Computed values

r²SCAN+rVV10 gives the (1 1 0) facet of gadolinium dicarbide (GdC₂) (space group #139) (13.0 Å thick film) (remark: not the ground state; doubtful: it includes the strain energy of another functional's geometry) a surface energy of 0.92 J/m².

r²SCAN+D4 gives ZnBe₃STeSe₂(0 1 0) surface (space group #8) (3.8 Å thick film) a surface energy of 0.82 J/m².

PW91 predicts that MoTiC₂(101̄0) surface (space group #166) (3.5 Å thick film) (remark: doubtful: it includes the strain energy of another functional's geometry) has a surface energy of 2.59 J/m².

PET-OMAD-S (machine-learned potential) predicts that Ca₈SrBa(1 1 0) surface (space group #83) (18.6 Å thick film) has a surface energy of 0.49 J/m².